With DFT-r2SCAN, we obtain for silver at a Σ5 coincidence-site-lattice symmetric tilt boundary in fcc Cu, (310) plane and [001] tilt axis (solute concentration per unit boundary area: 1.24 nm⁻²) (remark: this method missed its lab check) a segregation energy at the most favorable segregation site, referenced to the lowest-energy bulk Cu site (negative means segregation is favorable) of -0.79 eV.
Calculations on O atom migration along the coincidence-matched Cu(111)/TiN(111) heterointerface with Ti-terminated TiN (4:3 surface unit cells, twist angle 30°, in-plane strain in TiN of -2.4% and -2.4%) with DFT-r2SCAN (remark: this method missed its lab check; an idealized interface) yield a segregation energy from the energetically most favorable site in bulk copper (negative if exothermic) of -3.07 eV.